| crystal | case | theory | remark | result |
|---|---|---|---|---|
| rock salt GaN | stress-free | r2SCAN | the same calculation in r2SCAN+rVV10 missed its lab check | ΔE relative to wurtzite 947.1 meV per formula unit |
| aqueous cleavage of the Si-Si bond of SiH2(OH)-SiH2BH3⁻ (a cluster model of boron-doped silicon) by HF | 3 further explicit waters, etchant at 1 mol/L, associative path | DLPNO-CCSD(T)/CBS//B3LYP-D4 plus ωB97M-V/SMD solvation | this method missed its lab check | activation free energy at 25 °C (largest rise from the reactants or any earlier minimum) 144.2 kJ mol⁻¹; log10 of the per-bond transition state theory rate in s⁻¹ at 25 °C in 1 M etchant -12.5 |
| La-doped polar orthorhombic HfO2 (Pca2₁) with La on 12.5% of cation sites and charge-compensating vacancies on 3.12% of O sites | (001) film at -2% biaxial strain, one quasi-random Hf28La4O62 cell | r2SCAN | not checked against measurements; the polar phase is strongly distorted | mean static k value at fixed strain 23.7; out-of-plane static relative permittivity of the film, strain-clamped 25.7; ε_∞ (mean) 4.67; ε_aa(0) at fixed strain, a being the long axis 22.0; strain-clamped static dielectric constant ε_bb 23.4; clamped static relative permittivity along the polar axis c 25.7 |
| SiO2(101) surface (α-cristobalite) bearing 4.9 OH/nm² as single silanols | reaction O-H* + Sn(tBu)(NMe2)3 → O-Sn(tBu)(NMe2)2* + HNMe2 (first ligand exchange), 1.63 nm² cell | ωB97M-V//r²SCAN+rVV10 | not checked against measurements | adsorption energy before reaction (negative if bound) -1.29 eV; reaction energy ΔE, separated reactants → separated products -1.47 eV; energy change from the separated reactants to the separated products, at the energetically preferred site found -1.63 eV; ΔE_rxn from the separated reactants to the adsorbed products, prior to desorption -1.90 eV; desorption energy of the gaseous product 0.43 eV |
| interstitial Al in amorphous Sc2O3 | charge +3, mean over cells | r²SCAN+rVV10 on r²SCAN geometries | not checked against measurements; a learned potential made the glass; a lower path may be missing | barrier for 10 Å migration out of its deepest site 3.90 eV |
| amorphous In-Ga-Zn oxide (In:Ga:Zn = 10:1:1) | O atom (neighbours Zn at 1.97 Å (which has 4 O), In at 2.13 Å (6 O), Ga at 2.15 Å (5 O), In at 2.21 Å (5 O)), defect-free, quenched sample 2, 1 eV broadening, energy scale calibrated to ZnO's measured peak | r²SCAN with a full core hole | not checked against measurements; a learned potential made the glass | O K-edge absorption intensity at the top of peak 1 of 3 (as a cross section) 1.06 Mb; peak absorption cross section at the oxygen K edge (2nd peak out of 3) 0.84 Mb; absolute height of the 3rd of 3 oxygen K-edge absorption peaks 0.61 Mb |
| nitrogen–germanium neutral-atom pair in isolation | lowest electronic state found, relative to the separate atoms | scalar-relativistic LDA | not checked against measurements | interaction energy ΔE_int at 0.9 Å 51.68 eV; interaction energy ΔE_int at 1 Å 28.63 eV; interaction energy ΔE_int at 1.1 Å 14.04 eV; interaction energy ΔE_int at 1.2 Å 5.090 eV; interaction energy ΔE_int at 1.3 Å -0.185 eV; interaction energy ΔE_int at 1.4 Å -3.107 eV |
| the gas-phase reaction [GaH2Br]2 → 2 GaH2Br | - | ωB97M(2)//PBE0-D3(BJ) | not checked against measurements | heat of dissociation at 298 K 99.9 kJ mol⁻¹ |
| cleavage of an isolated Sb(SH)⁺ ion into SH⁺ and a neutral antimony atom | - | ωB97M-V//ωB97X-D3(BJ) | not checked against measurements | ΔE of dissociation at 0 K 4.92 eV |
| the gas-phase dissociation GaMe(NHtBu) → GaMe + NHtBu | - | PBE0-D3(BJ)//ωB97X-D3(BJ) | not checked against measurements | BDE at 0 K 1.86 eV |
| Ru(0001)-p(2×2)-O (θ = 1/4, hcp sites) | C atom (in C2H6Al; bonded to 3 H and Al, and to Ru of the surface) of reacted AlMe3 (split into C2H6Al (on O and Ru) and CH3 (on Ru)), coverage 0.99 per nm² | PBEsol ΔSCF on r²SCAN+rVV10 geometries | its lab check passed, but had no case like this; other products may be lower | C 1s XPS peak position on a Fermi-referenced binding-energy scale calibrated with one measured line 283.43 eV |
| 4H-silicon carbide | Zn at the C position, on the 2b site with 4 Si neighbours at a mean 1.88 Å | HSE06 | the host's gap may be too narrow | charge-state transition level (−1/−2) referenced to the VBM 2.75 eV; charge-state transition level (−1/−2) under the CBM 0.39 eV |